compound	system	method	remark	C-F bond length (min) [Å]	maximum bond distance r_max(C–F) [Å]	bond length d(C-C) [Å]	height above the topmost non-hydrogen atom of the adsorbate-free surface [Å]
hydroxylated monoclinic HfO2(001), with 7.6 bridging OH per nm²	C atom (in C4HF6; bonded to 2 F and C) of reacted hexafluorobutadiene (turned into C4HF6 (with H from the slab, on Hf and O)), coverage 0.95 per nm²	r2SCAN+rVV10	other products may be lower	1.30	1.31	1.33	3.5
bare rutile TiO2(110)	C atom (in C5HF6O2; bonded to 3 F and C; one of 2 alike) of reacted hexafluoroacetylacetone (enol) (split into C5HF6O2 (on Ti) and H (on O)), coverage 0.87 per nm²	r2SCAN+rVV10	other products may be lower	1.33	1.35	1.54	2.5